{"compound": "gaseous RhF5⁻", "system": "doublet, anion of: rhodium pentafluoride", "method": "ωB97X-D3(BJ)", "smallest rhodium–fluorine internuclear separation (central atom to ligand) [Å]": 1.858, "longest Rh(center)–F(ligand) distance [Å]": 1.884, "minimum F-Rh-F angle [degrees]": 90, "largest fluorine–rhodium–fluorine bond angle [degrees]": 174}